F diffusion in the Σ9 symmetric tilt grain boundary of fcc Rh with (221) boundary plane and [1-10] tilt axis
functional: RPBE
remark: the same calculation in r2SCAN missed its lab check
segregation energy from its most stable site in bulk Rh (negative if bound): -1.14 eV